First-principles data

1. Ga6Al4As5P3Sb2 (C2): MACE-MPA-0+D3(BJ) (machine-learned potential) enthalpy of formation -0.32 eV/atom
2. Au3PdW (Cm): GGA-PBEsol enthalpy of formation 0.19 eV/atom
3. Ag4GeSb3 (Pm-3m): vdW-DF-C09 (remark: doubtful: it includes the strain energy of another functional's geometry) enthalpy of formation 0.33 eV/atom
4. Ni3Pt2RuCo (Imm2): r²SCAN enthalpy of formation 0.01 eV/atom
5. Mg2Si2P3As (C2): r²SCAN enthalpy of formation -0.50 eV/atom
6. Ca3PdNi (P21/m): optB88-vdW enthalpy of formation -0.47 eV/atom
7. U2Ir2In (P4/mbm): PET-OMat-S (machine-learned potential) enthalpy of formation -0.47 eV/atom
8. Ga4InBAs6 (Pm): GGA-PBEsol enthalpy of formation -0.13 eV/atom
9. TaMo3Se6Te2 (P-6m2): r2SCAN+rVV10 enthalpy of formation -0.61 eV/atom
10. Ni5Ta (C2/m): r2SCAN+rVV10 enthalpy of formation -0.20 eV/atom
11. Bi4SiGeO10 (Cm): MACE-MPA-0 (machine-learned potential) enthalpy of formation -1.81 eV/atom
12. Co4CrMn3Ge4 (C2/m): GGA-PBEsol enthalpy of formation -0.19 eV/atom
13. Sc2Ni2Si (Immm): HSE (remark: doubtful: it includes the strain energy of another functional's geometry) enthalpy of formation -0.75 eV/atom
14. PtCo4Ru2GeSi4 (I4mm): GGA-PBEsol enthalpy of formation -0.45 eV/atom
15. ZnCu2SiS3Te (Cm): HSE enthalpy of formation -0.55 eV/atom
16. Cu3CoYMg (R3m): LDA (remark: doubtful: it includes the strain energy of another functional's geometry) enthalpy of formation -0.19 eV/atom
17. Nb2TiSnS8 (C2), freestanding sheet, 1 layer: r2SCAN+D3(BJ) enthalpy of formation -1.02 eV/atom
18. RuFe2CrTa2 (C2/m): r²SCAN (remark: doubtful) enthalpy of formation -0.05 eV/atom
19. In2Rb2PoTe (P-1): HSE (remark: doubtful: it includes the strain energy of another functional's geometry) enthalpy of formation -0.71 eV/atom
20. GaP (P42/mnm): PET-MAD-S 1.6 (machine-learned potential) enthalpy of formation -0.43 eV/atom [experiment: GaP (sphalerite, F-43m): formation enthalpy = -24.4 kcal/mol (298 K, dissociation pressure)]
21. Ga3Y (Pm-3m): r²SCAN enthalpy of formation -0.55 eV/atom
22. Hg2Zn3Se3Te2 (R3m): AM05 (remark: doubtful: it includes the strain energy of another functional's geometry) enthalpy of formation -0.33 eV/atom
23. TaRb2FrTe4 (I-42m): GGA-PBEsol enthalpy of formation -0.71 eV/atom
24. FeTi2Si2 (P4/mbm): HSE (remark: doubtful: it includes the strain energy of another functional's geometry) enthalpy of formation -0.67 eV/atom
25. Sc2MnCo2Al (C2/m): PET-OMat-S (machine-learned potential) enthalpy of formation -0.38 eV/atom
26. Ir3InAl2 (P4/mmm): r2SCAN+rVV10 (remark: doubtful: it includes the strain energy of another functional's geometry) enthalpy of formation -0.76 eV/atom
27. GaTi5Sb2 (I4/mcm): r2SCAN-L (remark: doubtful: it includes the strain energy of another functional's geometry) enthalpy of formation -0.55 eV/atom
28. CoLa4Te2 (I4/mmm): r²SCAN enthalpy of formation -1.00 eV/atom
29. CaO2 (Pna21): GGA-PBEsol enthalpy of formation -2.09 eV/atom [experiment: CaO2 (I4/mmm): formation enthalpy = -157.4 kcal/mol]
30. YAcCs2Te4 (Imm2): MS0 (remark: doubtful: it includes the strain energy of another functional's geometry) enthalpy of formation -1.56 eV/atom
31. Ga3Mn3Pt2PdBa3 (Cm): r²SCAN enthalpy of formation -0.57 eV/atom
32. La2OSe2 (Cmcm): LDA enthalpy of formation -2.53 eV/atom